{"compound": "C7H5Br2NO2", "space_group": "P-1", "system": "ε_[001] = +3%, uniaxial", "method": "rVV10", "calculated smallest direct gap [eV]": 2.688}
{"compound": "Ca2Pd3AgGa4", "space_group": "P-4m2", "system": "biaxial ε∥ = -0.5%, (001) plane", "method": "PET-OMAD-S (machine-learned potential)", "energy relative to the unstrained cell [meV/atom]": 0.130, "mean in-plane stress, positive in tension [GPa]": -0.190}